compound & symmetry & case & functional & remark & result \\
\hline
Co$_5$B$_2$Si & Fmmm & point defect B$_\text{Si}$ (q = 0), 32-site supercell & HSE06 & doubtful: the cells may be in different spin or electronic states, so their differences needn't come from the stated change & electronic density of states near the Fermi level (within about 0.4 eV) 0.170 states/eV per atom; spin polarization near E$_F$ 7.31 %; net spin magnetic moment per cell 28.89 μ_B; largest atomic spin magnetic moment 1.738 μ_B \\
ordered Ga$_{0.7}$Al$_{0.3}$ & P-1 & point defect Sn$_\text{Ga}$ (site 4 of 4), 1/28 substitution & SOGGA & doubtful: the cells may differ in a second way, such as a distortion that only some of them made, so their differences needn't come from the stated change & electronic density of states near the Fermi level (within about 0.4 eV) 0.367 states/eV per atom \\
Ta2CuAl5 & P4/mmm & - & r2SCAN+rVV10 & - & electronic density of states near the Fermi level (within about 0.4 eV) 0.494 states/eV per atom \\
ZnBaSi & P6$_3$/mmc & point defect Ga$_\text{Si}$, 12.5% Ga-doped & r2SCAN & - & electronic density of states near the Fermi level (within about 0.4 eV) 0.394 states/eV per atom \\
Al$_5$Ag & P4/mmm & point defect H$_\text{i}$ (q = 0), 24-site supercell & r2SCAN & doubtful & electronic density of states near the Fermi level (within about 0.4 eV) 0.318 states/eV per atom \\
Zn$_2$Pt$_2$La & I4/mmm & point defect Ga$_\text{Zn}$, 25% Ga-doped & r2SCAN & - & electronic density of states near the Fermi level (within about 0.4 eV) 0.474 states/eV per atom \\
Al$_2$Ga$_3$P$_3$Sb$_2$ & R3m & point defect Ge$_\text{Al}$ (next to 4 P), 12.5% Ge-doped & PBEsol & - & electronic density of states near the Fermi level (within about 0.4 eV) 0.107 states/eV per atom \\
Sn$_6$CuPd$_{12}$ & R-3 & point defect N$_\text{i}$ (q = 0), 38-site supercell & r2SCAN & - & electronic density of states near the Fermi level (within about 0.4 eV) 0.344 states/eV per atom \\
AlCu$_3$Ag$_3$ & R3m & point defect Pd$_\text{Ag}$ (site 3 of 3), 1/12 substitution & HSEsol & - & electronic density of states near the Fermi level (within about 0.4 eV) 0.226 states/eV per atom \\
W$_3$NbS$_7$Se & P3m1 & point defect V$_\text{S}$ (q = 0) (site 3 of 7), 36-site supercell & GFN1-xTB (tight binding) & - & electronic density of states near the Fermi level (within about 0.4 eV) 0.316 states/eV per atom \\
AuMg$_3$ & P6$_3$cm & point defect In$_\text{Au}$, 1/6 substitution & HSE06 & - & electronic density of states near the Fermi level (within about 0.4 eV) 0.244 states/eV per atom \\
BaAg2Ge2 & I4/mmm & - & HSEsol & - & electronic density of states near the Fermi level (within about 0.4 eV) 0.305 states/eV per atom \\
PtRuHfSi$_2$ & I-4m2 & point defect Cu$_\text{Pt}$, 1/5 substitution & PBEsol & - & electronic density of states near the Fermi level (within about 0.4 eV) 0.404 states/eV per atom \\
GaTa$_2$C MAX phase & P6$_3$/mmc & point defect Zn$_\text{Ga}$, 1/8 substitution & PBEsol & - & electronic density of states near the Fermi level (within about 0.4 eV) 0.351 states/eV per atom \\
(100)-oriented Rh$_2$Sb surface & Pnma & film thickness 8.5 Å & rev-vdW-DF2 & - & electronic density of states near the Fermi level (within about 0.4 eV) 0.920 states/eV per atom \\
Sn$_3$Sc$_5$ & P6$_3$/mcm & point defect Ge$_\text{Sn}$, 16.7% Ge-doped & r2SCAN+rVV10 & - & electronic density of states near the Fermi level (within about 0.4 eV) 0.646 states/eV per atom \\
Nb2MoVS8 & Imm2 & - & optPBE-vdW & - & electronic density of states near the Fermi level (within about 0.4 eV) 0.636 states/eV per atom \\
TaBaO$_3$ & Pm-3m & - & PBEsol & - & electronic density of states near the Fermi level (within about 0.4 eV) 0.227 states/eV per atom \\
Ni$_2$Co$_3$Fe$_5$ & C2/m & - & r2SCAN & - & electronic density of states near the Fermi level (within about 0.4 eV) 0.665 states/eV per atom; spin polarization near E$_F$ -59.67 %; largest atomic spin magnetic moment 3.042 μ_B \\
BiRh$_3$Mg$_3$ & R-3m & point defect Ge$_\text{Bi}$, 1/4 substitution & HISS & - & electronic density of states near the Fermi level (within about 0.4 eV) 0.270 states/eV per atom \\
Sn$_4$TaTi & I4/mcm & vanadium incorporated on the Ta sublattice, 1/4 substitution & mBEEF & - & electronic density of states near the Fermi level (within about 0.4 eV) 0.605 states/eV per atom \\
Sr2CaPd4In3 & C222 & Ba substituting for Sr, 1 in 6 & PBEsol & - & electronic density of states near the Fermi level (within about 0.4 eV) 0.560 states/eV per atom \\
HgPd$_6$Fe & P4/mmm & - & r2SCAN & - & electronic density of states near the Fermi level (within about 0.4 eV) 0.725 states/eV per atom; spin polarization near E$_F$ -25.77 %; largest atomic spin magnetic moment 3.508 μ_B \\
Bi$_3$Sb$_3$Te$_8$ & C2/m & - & r2SCAN & - & electronic density of states near the Fermi level (within about 0.4 eV) 0.368 states/eV per atom; alloy formation enthalpy from the Cmmm parent compounds Bi$_3$Te$_4$ and Sb$_3$Te$_4$ -5.445 meV per atom \\